DFT results

| compound | method | IIR of the most intense line [km/mol per formula unit] | total IR intensity per unit volume [km/mol per Å³] | relative contribution of the strongest band to the total infrared intensity [%] | highest Γ-point phonon frequency without LO–TO splitting [cm⁻¹] |
|---|---|---|---|---|---|
| petedunnite (CaZnSi2O6) | r2SCAN meta-GGA | 1070 | 63.60 | 15 | 1051 |